crystal & space group & system & theory & calculated max. energy gap near E_F [eV] & calculated energy gap between occupied and unoccupied states [eV] \\
\hline
tantalum niobium oxide TaNbO5 & Pmm2 & - & HSE06@PBE & 3.870 & 3.870 \\
Cd3Zn3Se2Te4 & P3m1 & neutral Te interstitial, 36-atom cell & HSE06@PBE & 1.241 & 1.241 \\
CdHgZn2Se2S2 & Pm & - & PBEsol & 0.361 & 0.361 \\
yttrium scandium indium nitride YSc2InN4 & I-4m2 & - & r2SCAN & 1.159 & 1.159 \\